Computed values

Formula  Space group  Functional  Result
LiMg2RuH7  P6_3/mmc  HSE06  theoretical electronic band gap 4.5 eV
Lu3Sc4MgIr8  Pmmm  r²SCAN  r2SCAN electron-phonon resistivity at room temperature in the lowest-resistivity direction 2.57 micro-ohm cm
Li2W4O8I3Br7  P-1  Boltzmann equation in r2SCAN+rVV10  fraction of the phonon thermal conductivity carried by interband tunneling at room temperature (r2SCAN BTE) 10.00 %; average relative linewidth ⟨Γ/ω⟩ at room temperature from the r2SCAN phonon Boltzmann equation 2.10 %; mean phonon thermal conductivity κph at room temperature calculated using r2SCAN with van der Waals corrections 3.09 W m⁻¹ K⁻¹
W2OsN  P4/nmm  r²SCAN  modulus of rigidity (G) 143 GPa; Young's modulus of elasticity 379 GPa
Zn2SnSiAs4  I-4  strained cells' stresses (r2SCAN)  longitudinal (P-wave) modulus fed into AMSET 123 GPa
Ca3Sc4O8  R-3m  r²SCAN  decomposition energy (negative if stable) 81 meV per atom; crystal binding energy relative to isolated atoms 6.37 eV per atom; DOS at the Fermi level 0.25 per eV per atom
Zn2Ge3Te5  R3m  r2SCAN+rVV10  net magnetic moment μ 0.0 Bohr magnetons per atom
Ca2PbGeTe4  Cm  r2SCAN+rVV10  theoretical density 5.61 g/cm3; decomposition energy (negative if stable) 32 meV per atom; crystal binding energy relative to isolated atoms 3.77 eV per atom